First-principles data

At the DFT-r2SCAN level, Sr5Ga3 in I4/mcm shows a net transport spin polarization along the majority-spin direction of 26 %, a lowest intraband plasma frequency over all polarization directions of 1.39 eV, a maximum directional plasma frequency ω_p,max of 1.82 eV, a resistivity × mean free path (ρλ) of 47.6 10⁻¹⁶ Ω m², a resistivity–mean free path product along the most favorable axis of 42.8 10⁻¹⁶ Ω m² and a ρλ along the worst axis of 61.5 10⁻¹⁶ Ω m².

According to optB86b-vdW, PbSe2 in P63mc has a volumetric mass density of 7.59 g/cm3, an energy above the lowest-energy combination of other phases of 283 meV per atom and a total DOS at the Fermi energy of 0.59 per eV per atom.

According to DFT-r2SCAN, ZrReGe in P-62m has a shear modulus μ of 122 GPa and a tensile modulus of 306 GPa.

According to r2SCAN+rVV10, Hf5Pb2 in Cmcm has a ΔH_f of -0.1 eV/atom.